## near-interface Si dangling bond backed by three Si, Al2O3 on Si(001), 0.5 Å into the Si from interface 2, the lower (001) face of Si against Al2O3, total charge 0, reaction: Si-H + H2O → Si-OH + H2
RPBE results
remark: one path at one site in one model; not checked against measurements
ΔETS relative to a lone neutral passivated DB and H2O gas: 1.90 eV
energy of the final configuration relative to an isolated uncharged passivated centre and one H2O molecule in vacuum: -0.10 eV